Crystal & Symmetry & Functional & E$_{mix}$ (ref. TaC and TaSi, both Fm$\bar{3}$m) [meV per atom] \\
\hline
Ta2SiC & P4/mmm & PET-OMat-S (machine-learned potential) & 419.3 \\